With r2SCAN+rVV10, we obtain for a surface Si atom (bonded to O and 2 C, and to O of the adsorbate; 1.4 Å below the adsorbate-free surface's top heavy atom) beside reacted HCHO (turned into C2H5O (with CH3 from the slab, on Si)) on (101) face of alpha-cristobalite SiO₂ with 2.4 O-bound trimethylsilyl groups and 2.4 OH groups per square nanometre (adsorption density 0.61 nm⁻²) (remark: one of several forms of this termination; other products may be lower) a Si–O bond length of 1.63 angstrom, a smallest bonded Si–C distance of 1.85 angstrom, a largest bonded Si–C distance of 1.86 angstrom and a Si–O bond length to the adsorbate of 1.66 angstrom.
With PBEsol + Landauer transport, we obtain for F at the symmetric Σ9 (221)[11̄0] tilt GB in Ir (fcc) (substitutional at Ir site, 2.25 solute atoms/nm²) (remark: the same calculation in r2SCAN missed its lab check on pure metals' clean boundaries; may not be converged) an increase in resistance-area product over the clean boundary of 0.038 fΩ m², a specific resistance of 0.648 fΩ m², an average probability of electron reflection of 56.2 % and a G/A (Landauer) of 0.8670 ×10¹⁵ S/m².
With r2SCAN+rVV10, we obtain for the band of the bend of SiH bonded to three Si (the lower in wavenumber of 2 such; 2 modes per cell) at the reacting site after the step Si2H6(g) → SiH3* + SiH3* (at two bonded surface atoms (bare Ge and bare Ge)) on H-terminated Si(110) (apart from the reaction site) (in-plane cell area of 1.3 nm²) (remark: not checked against measurements; the product may have lower forms) an IIR per cell (E ⊥ surface) of 1.2 km/mol.
Calculations on SiGe (F-43m) with 6.25% of the Si atoms replaced by Mn (1.5×10²¹ cm⁻³) (ordered alloy, neutral dopants in a periodic supercell, undoped r2SCAN lattice parameters, without SOC) with LAK on r2SCAN geometries (remark: not checked against measurements; its carriers are neither clearly free nor bound) yield an energy of the L-point electron valley measured from the conduction-band edge, without doping of 0.451 eV.
With RPBE on rescaled r2SCAN geometries, we obtain for a freestanding 0.62-nm-thick (110)-oriented thin film of Al₂Sc (Fd3̄m) (5 atomic layers, Al-terminated on both sides, T = 300 K, transport along [001]) (remark: not checked against measurements; functionals differ widely on its moments) a Sharvin conductance per unit width with EF shifted by -0.2 eV of 4.45 G₀/nm, a Sharvin conductance per unit width with EF shifted by -0.1 eV of 5.70 G₀/nm, a Sharvin conductance per unit width with EF shifted by +0.1 eV of 3.62 G₀/nm and a Sharvin conductance per unit width with EF shifted by +0.2 eV of 4.24 G₀/nm.
Calculations on N on C's site next to N on C's site in 4H-SiC (P63mc) (in its lowest form at each charge) with HSE06 (remark: the pair may not be bound; not checked against measurements) yield a lowest principal value of the elastic dipole tensor for q = +2, EF = E_VBM (positive = expansive) of -14.2 eV, a second-largest principal value of the elastic dipole tensor Pij at q = +2 with the Fermi level at the valence band edge (positive sign for expansion) of -4.7 eV and a most positive principal value of the elastic dipole tensor for charge state +2, Fermi level pinned at the VBM (positive for an expansive defect) of -3.9 eV.
Calculations on the step SiHCl₃* → SiHCl₂* + Cl* on O-precovered CsCl-type RuSi(110) (Ru/Si termination, 12.3 O nm⁻²) (in-plane cell area 0.97 nm²) with optB88-vdW//rev-vdW-DF2 (remark: the same calculation in rev-vdW-DF2 missed its lab check on clean surfaces' barriers; the surface itself rearranges; the layer rearranges into a lower form than its reference; the layer has a lower arrangement that the search missed; the barrier may be too high, as the path starts above the reactants' lowest state; counts from the reactant's rearranged layer; the top may be too high, as its layer is in a higher form than the reactant's; the search may have missed a lower arrangement of the layer; may include a further rebuilding of the surface) yield a reaction barrier measured from the adsorbed reactant of 3.01 eV.
With HSE06, we obtain for S on the O site (SO) in ordered Hf₀.₅Zr₀.₅O₂ (Pc) (polar orthorhombic phase, Hf and Zr in alternate (001) planes, charge +3, spin 1/2, on the O site with 2 Hf and 1 Zr at a mean 2.11 Å, about C1 symmetry, nucleus: S with 1 O at 1.64 Å, 1 Zr at 2.46 Å and 3 Hf at 2.51 to 3.03 Å, part of the defect and with the most spin) (remark: this charge is never the stable one; the isotropic part lacks core polarization) an isotropic ³³S hyperfine constant of 115 MHz and a ³³S axial hyperfine coupling constant b (where A∥ = a + 2b) of 47.5 MHz.
Calculations on Hg on Si's site in β-Si3N4 (P63/m) (charge +1, spin 3/2, about C1 symmetry, nucleus: Si with 4 N at 1.71 to 1.74 Å, 1.74 Å from the atom with the most spin, the higher in isotropic coupling's size of 2 such) with r2SCAN on HSE06 geometries (remark: the ground state is unsure; the isotropic part lacks core polarization) yield an isotropic HFCC of ²⁹Si of 9.41 MHz and a silicon-29 dipolar hyperfine coupling constant (A∥ − A_iso)/2 of -0.09 MHz.
Calculations on F (interstitial) at the (110) RuAl // (0001) Ti coincidence interface (areal solute density 1/1.26 nm⁻², commensurate 10:18 surface cells, θ = 5.3°, ε(Ti) = -2.2%, -4.2%) with RPBE (remark: the same calculation in r2SCAN missed its lab check; an idealized interface, with no sites tried inside the Ti; a lower, rearranged form isn't counted; the conductor would break within itself first) yield a change in Griffith work of interfacial separation per solute atom (Rice-Wang, negative if embrittling), solute on the titanium fracture surface of -2.57 eV.
Calculations on Fe5 cluster on freestanding monolayer MoS₂ with one in 16 top S atoms missing (minimum-energy configuration found, non-reacted with the surface) with rev-vdW-DF2 (remark: the same calculation in r2SCAN+rVV10 missed its lab check; each separated part has a vacancy of its own; rests on an intact structure that is metastable against reacting with the surface) yield an energy to remove one atom from the cluster as an isolated adatom of -0.14 eV and an E_frag (3 + 2 atoms, fragments adsorbed) of 0.46 eV.
With RPBE on r2SCAN geometries, we obtain for vacancy-mediated migration of In in ZrC (zirconium(IV) carbide) (Fm3̄m) (on the C sublattice, in a pair with one C vacancy) (remark: not checked against measurements) a solute–vacancy binding enthalpy at 0 K (positive when the pair is bound) of 0.09 eV.
With DD-PBE0 on HSE06 geometries, we obtain for a vacancy–Ge defect pair (VAl–GeAl) in wurtzite aluminium nitride (P6₃mc) (charge 0, spin 1, about C1 symmetry, nucleus: N with 3 Al at 1.87 Å, 3.47 Å from the atom with the most spin) an a_iso(¹⁴N) of 13.6 MHz, a ¹⁴N anisotropic hyperfine constant b (A∥ = a + 2b) of 17.8 MHz, an e²Qq/h (¹⁴N) of 5.16 MHz and a Voronoi atomic spin population ρ of 0.773 electrons.
With HSE06-D3(BJ)//r2SCAN+rVV10 with a CCSD(T) cluster correction, we obtain for the reaction GeH3SiH3(g) + H* → GeH3* + SiH4(g) (exchange with a surface group; the molecule's Ge atom gives one of its own H atoms to the leaving group, and takes the surface's) at a surface Ge atom next to Si on H-terminated Si(001)-(2×1) (in-plane supercell area of 2.36 nm²) (remark: not checked against measurements) a reactant adsorption energy (negative if bound) of -0.49 eV, a reaction energy with reactants and products at infinite separation of -0.54 eV, an energy of the adsorbed products relative to the separated reactants, prior to desorption of -0.83 eV and a volatile by-product desorption energy of 0.29 eV.
With r2SCAN with semicore states, we obtain for an O atom (bonded to 2 In and 2 Zn at 1.94 to 2.20 Å) in amorphous InZnO_x (In/Zn = 1/2) (pristine, quenched model 3) (remark: such values missed their lab check; a learned potential made the glass) a NQCC C_Q for ¹⁷O of -1.60 MHz.
Calculations on one C atom on free-standing monolayer 1H-WSe2 with one Se vacancy in the upper face (where it lands from below) with r2SCAN+rVV10 (remark: bonds of the sheet break open) yield a height above the sheet's mid-plane of -1.42 angstrom, a Bader net charge Q_C of -0.73 e, a magnetic moment in the PAW sphere of C of 0.00 Bohr magnetons, a shortest distance between the guest C and the Se atoms of the sheet of 1.94 angstrom, a shortest distance between the guest C and the W atoms of the sheet of 2.00 angstrom and a maximum displacement magnitude u_max among sheet atoms of 0.73 angstrom.